According to r2SCAN+rVV10, a polar o-phase (Pca21) Hf₀.₅Zr₀.₅O₂ (100) film with 6 layers of metal ions and vacuum on both sides (polar axis c, Hf and Zr in alternate planes, 1×2 cell, bare, doped with 2 Gd for Hf and 1 O vacancy per 51 Å² cell, dopants in the second cation layer at the face with the lower vacuum level before doping) (remark: this method missed its lab check; the doped film is only metastable; the doped film is only metastable with the dopants in the middle) has an E_seg vs. mid-film position (negative = favourable) of -0.078 eV per Gd.